When an isolated neutral Si–Au atom pair (lowest-energy state found, with respect to the isolated atoms) is calculated with scalar-relativistic CCSD(T) (remark: not checked against measurements), the interatomic potential at 1.1 Å is 79.28 eV, the interatomic potential at 1.2 Å is 49.31 eV, the interatomic potential at 1.3 Å is 30.26 eV, the interatomic potential at 1.4 Å is 18.09 eV, the interatomic potential at 1.5 Å is 10.21 eV and the interatomic potential at 1.6 Å is 5.075 eV.
When an isolated neutral B–Ge atom pair (lowest-energy state found, with respect to the isolated atoms) is calculated with scalar-relativistic CCSD(T) (remark: not checked against measurements), the interatomic potential at 0.35 Å is 927.7 eV, the interatomic potential at 0.4 Å is 672.9 eV, the interatomic potential at 0.45 Å is 488.3 eV, the interatomic potential at 0.5 Å is 355.2 eV, the interatomic potential at 0.6 Å is 195.4 eV and the interatomic potential at 0.7 Å is 114.5 eV.
We ran scalar-relativistic LDA on an isolated neutral Sc–Bi atom pair (lowest-energy state found, with respect to the isolated atoms) (remark: not checked against measurements) and found that its interatomic potential at 0.7 Å is 768.5 eV, its interatomic potential at 0.8 Å is 469.0 eV, its interatomic potential at 0.9 Å is 298.9 eV and its interatomic potential at 1 Å is 196.8 eV.
We ran scalar-relativistic PBE0 on an isolated neutral Ga–Cs atom pair (lowest-energy state found, with respect to the isolated atoms) (remark: not checked against measurements) and found that its interatomic potential at 2.2 Å is 2.243 eV, its interatomic potential at 2.4 Å is 0.808 eV, its interatomic potential at 2.6 Å is 0.052 eV and its interatomic potential at 2.8 Å is -0.315 eV.
We ran scalar-relativistic ωB97M-V on an isolated neutral Nb–Cd atom pair (lowest-energy state found, with respect to the isolated atoms) (remark: not checked against measurements) and found that its interatomic potential at 1.3 Å is 62.46 eV, its interatomic potential at 1.4 Å is 42.33 eV, its interatomic potential at 1.5 Å is 28.86 eV, its interatomic potential at 1.6 Å is 19.77 eV, its interatomic potential at 1.8 Å is 9.239 eV and its interatomic potential at 2 Å is 4.108 eV.
We ran scalar-relativistic Hartree-Fock on an isolated pair of neutral He and Nb atoms (lowest electronic state found, relative to the separate atoms) (remark: not checked against measurements) and found that its interatomic potential at 1.3 Å is 5.767 eV, its interatomic potential at 1.4 Å is 3.656 eV, its interatomic potential at 1.5 Å is 2.308 eV, its interatomic potential at 1.6 Å is 1.463 eV, its interatomic potential at 1.8 Å is 0.629 eV and its interatomic potential at 2 Å is 0.329 eV.
When an isolated pair of neutral P and Sn atoms (lowest electronic state found, relative to the separate atoms) is calculated with scalar-relativistic CCSD(T) (remark: not checked against measurements), the interatomic potential at 1.2 Å is 51.02 eV, the interatomic potential at 1.3 Å is 33.76 eV, the interatomic potential at 1.4 Å is 21.84 eV, the interatomic potential at 1.5 Å is 13.49 eV, the interatomic potential at 1.6 Å is 7.662 eV and the interatomic potential at 1.8 Å is 1.017 eV.
When an isolated neutral Se–Hf atom pair (lowest-energy state found, with respect to the isolated atoms) is calculated with scalar-relativistic ωB97M-V (remark: not checked against measurements), the interatomic potential at 0.8 Å is 495.2 eV and the interatomic potential at 0.9 Å is 305.3 eV.
We ran scalar-relativistic ωB97M-V on an isolated neutral He–Li atom pair (lowest-energy state found, with respect to the isolated atoms) (remark: not checked against measurements) and found that its interatomic potential at 0.6 Å is 22.51 eV, its interatomic potential at 0.7 Å is 13.93 eV, its interatomic potential at 0.8 Å is 8.654 eV, its interatomic potential at 0.9 Å is 5.414 eV, its interatomic potential at 1 Å is 3.429 eV and its interatomic potential at 1.1 Å is 2.217 eV.
When an isolated neutral N–Hg atom pair (lowest-energy state found, with respect to the isolated atoms) is calculated with scalar-relativistic r²SCAN (remark: not checked against measurements), the interatomic potential at 1.1 Å is 38.39 eV, the interatomic potential at 1.2 Å is 23.63 eV, the interatomic potential at 1.3 Å is 14.40 eV, the interatomic potential at 1.4 Å is 8.677 eV, the interatomic potential at 1.5 Å is 5.201 eV and the interatomic potential at 1.6 Å is 3.152 eV.
When an isolated neutral Ne–V atom pair (lowest-energy state found, with respect to the isolated atoms) is calculated with scalar-relativistic LDA (remark: not checked against measurements), the interatomic potential at 0.4 Å is 995.0 eV, the interatomic potential at 0.45 Å is 707.5 eV, the interatomic potential at 0.5 Å is 506.9 eV, the interatomic potential at 0.6 Å is 274.4 eV, the interatomic potential at 0.7 Å is 160.9 eV and the interatomic potential at 0.8 Å is 101.6 eV.
We ran scalar-relativistic PBE0 on an isolated pair of neutral Al and Se atoms (lowest electronic state found, relative to the separate atoms) (remark: not checked against measurements) and found that its interatomic potential at 1.2 Å is 33.31 eV, its interatomic potential at 1.3 Å is 21.39 eV, its interatomic potential at 1.4 Å is 12.85 eV, its interatomic potential at 1.5 Å is 6.827 eV, its interatomic potential at 1.6 Å is 2.676 eV and its interatomic potential at 1.8 Å is -1.864 eV.